At the LAK with a full core hole on r2SCAN geometries level, an O atom (of a hydroxyl; neighbours Ga at 2.00 Å (which has 5 O), In at 2.28 Å (5 O); H at 0.982 Å; 0.98 Å from the defect) at interstitial H (charge +1; as a hydroxyl; nearest metals Ga at 2.4 Å, In at 2.6 Å, Ga at 2.8 Å, Ga at 2.9 Å and Zn at 3.0 Å) in amorphous InGaZnO4 (a-InGaZnO4) (spectrum broadened by 1 eV, photon energies calibrated using the experimental ZnO peak) (remark: not checked against measurements; a learned potential made the glass; includes a lasting rearrangement of the glass) shows an oxygen K-edge photoabsorption cross section at peak 1 of 2 of 0.80 Mb and an O K-edge absorption cross section at the 2nd of 2 peaks of 1.24 Mb.